According to r2SCAN with HSE06's shift, a-GeSbTeSe (atomic ratio Ge:Sb:Te:Se = 12:11:72:5) (remark: a learned potential made the glass; this method failed a lab check: Tauc gap, between like materials) has a calculated optical band gap (Tauc) of 0.552 eV.
According to r2SCAN with HSE06's shift, a-Zr–Al–O (22.7 at.% Zr, 12.8 at.% Al and 64.5 at.% O) (remark: a learned potential made the glass) has a calculated optical band gap (Tauc) of 5.319 eV and an index of refraction (n) for 633 nm light of 2.051.
According to r2SCAN with HSE06's shift, a-GeSeS (atomic ratio Ge:Se:S = 11:81:8) (remark: a learned potential made the glass; this method failed a lab check: Tauc gap, between like materials) has a calculated optical band gap (Tauc) of 1.680 eV.
According to r2SCAN with HSE06's shift, amorphous Si82Mg18 oxynitride with 66% N (remark: a learned potential made the glass) has a calculated optical band gap (Tauc) of 4.911 eV and an index of refraction (n) for 633 nm light of 1.879.
According to r2SCAN with HSE06's shift, a-Si–La–Al–Ti–O (21.1 at.% Si, 6.3 at.% La, 4.2 at.% Al, 3.5 at.% Ti and 64.9 at.% O) (remark: a learned potential made the glass) has a calculated optical band gap (Tauc) of 4.236 eV and an index of refraction (n) for 633 nm light of 1.686.
At the r2SCAN with HSE06's shift level, a-AsTeSe (atomic ratio As:Te:Se = 29:16:55) (remark: a learned potential made the glass; this method failed a lab check: Tauc gap, between like materials) shows a calculated optical band gap (Tauc) of 1.263 eV.
At the r2SCAN with HSE06's shift level, a-Hf–Si–O (29.3 at.% Hf, 4 at.% Si and 66.7 at.% O) (remark: a learned potential made the glass) shows a calculated optical band gap (Tauc) of 5.593 eV and an index of refraction (n) for 633 nm light of 2.027.
At the r2SCAN with HSE06's shift level, a-Hf–Zr–La–Al–O–N (15.5 at.% Hf, 10.7 at.% Zr, 10.3 at.% La, 3.2 at.% Al, 34.9 at.% O and 25.3 at.% N) (remark: a learned potential made the glass) shows a calculated optical band gap (Tauc) of 3.321 eV and an index of refraction (n) for 633 nm light of 2.370.
At the r2SCAN with HSE06's shift level, a-Al–Na–Si–O (32 at.% Al, 9.1 at.% Na, 2.2 at.% Si and 56.8 at.% O) (remark: a learned potential made the glass) shows a calculated optical band gap (Tauc) of 5.348 eV and an index of refraction (n) for 633 nm light of 1.597.
According to r2SCAN with HSE06's shift, a-GeSiTeS (atomic ratio Ge:Si:Te:S = 19:30:14:37) (remark: a learned potential made the glass; this method failed a lab check: Tauc gap, between like materials) has a calculated optical band gap (Tauc) of 1.390 eV.
At the r2SCAN with HSE06's shift level, a-GeSbSe (atomic ratio Ge:Sb:Se = 37:33:30) (remark: a learned potential made the glass; this method failed a lab check: Tauc gap, between like materials) shows a calculated optical band gap (Tauc) of 0.322 eV.
According to r2SCAN with HSE06's shift, a-Si–Zr–O (30.7 at.% Si, 2.7 at.% Zr and 66.7 at.% O) (remark: a learned potential made the glass) has a calculated optical band gap (Tauc) of 6.617 eV and an index of refraction (n) for 633 nm light of 1.518.
According to r2SCAN with HSE06's shift, a-Mg–Al–Si–B–O (12.5 at.% Mg, 12.1 at.% Al, 10.5 at.% Si, 5.3 at.% B and 59.6 at.% O) (remark: a learned potential made the glass) has a calculated optical band gap (Tauc) of 5.866 eV and an index of refraction (n) for 633 nm light of 1.596.
At the r2SCAN with HSE06's shift level, a-Ta–Ge–O (19.3 at.% Ta, 10.8 at.% Ge and 69.9 at.% O) (remark: a learned potential made the glass) shows a calculated optical band gap (Tauc) of 4.953 eV and an index of refraction (n) for 633 nm light of 1.960.
At the r2SCAN with HSE06's shift level, a-Sn–W–Ge–O (24.5 at.% Sn, 4.5 at.% W, 2.9 at.% Ge and 68.2 at.% O) (remark: a learned potential made the glass) shows a calculated optical band gap (Tauc) of 3.000 eV and an index of refraction (n) for 633 nm light of 2.025.
According to r2SCAN with HSE06's shift, amorphous Ta56Ti37Nb7 oxide (remark: a learned potential made the glass) has a calculated optical band gap (Tauc) of 4.286 eV and an index of refraction (n) for 633 nm light of 2.210.
At the r2SCAN with HSE06's shift level, a-Si–B–Na–O (22.5 at.% Si, 9.1 at.% B, 6.5 at.% Na and 61.9 at.% O) (remark: a learned potential made the glass) shows a calculated optical band gap (Tauc) of 6.975 eV and an index of refraction (n) for 633 nm light of 1.480.
According to r2SCAN with HSE06's shift, a-La–Hf–O (21 at.% La, 15.8 at.% Hf and 63.2 at.% O) (remark: a learned potential made the glass) has a calculated optical band gap (Tauc) of 5.311 eV and an index of refraction (n) for 633 nm light of 2.083.
According to r2SCAN with HSE06's shift, amorphous Hf60Si29Al11 oxynitride with 38% N (remark: a learned potential made the glass) has a calculated optical band gap (Tauc) of 4.025 eV and an index of refraction (n) for 633 nm light of 2.139.
According to r2SCAN with HSE06's shift, amorphous As36Ge32Se32 (remark: a learned potential made the glass; this method failed a lab check: Tauc gap, between like materials) has a calculated optical band gap (Tauc) of 0.918 eV.
According to r2SCAN with HSE06's shift, a-Al–Na–Si–Zr–O (15.3 at.% Al, 13.2 at.% Na, 7.2 at.% Si, 6.8 at.% Zr and 57.5 at.% O) (remark: a learned potential made the glass) has a calculated optical band gap (Tauc) of 5.871 eV and an index of refraction (n) for 633 nm light of 1.647.
According to r2SCAN with HSE06's shift, amorphous Ge37Sb25S38 (remark: a learned potential made the glass; this method failed a lab check: Tauc gap, between like materials) has a calculated optical band gap (Tauc) of 0.808 eV.
According to r2SCAN with HSE06's shift, a-Si–B–Y–O–N (29.5 at.% Si, 8.7 at.% B, 3.3 at.% Y, 21 at.% O and 37.4 at.% N) (remark: a learned potential made the glass) has a calculated optical band gap (Tauc) of 4.755 eV and an index of refraction (n) for 633 nm light of 1.865.
At the r2SCAN with HSE06's shift level, a-Hf–Ta–Zr–O (18.3 at.% Hf, 10.4 at.% Ta, 2.8 at.% Zr and 68.4 at.% O) (remark: a learned potential made the glass) shows a calculated optical band gap (Tauc) of 4.841 eV and an index of refraction (n) for 633 nm light of 2.124.